[ωB97M-V//ωB97X-D3(BJ)] the gas-phase dissociation WOCl4(py)⁺ → WOCl3(py)⁺ + Cl, py: pyridine (remark: not checked against measurements): dissociation energy at 0 K = 0.46 eV
[ωB97M-V//ωB97X-D3(BJ)] gas-phase dissociation La(NEtMe)2(OH)⁻ → La(NEtMe)(OH) + NEtMe⁻ (remark: not checked against measurements): dissociation energy at 0 K = 3.13 eV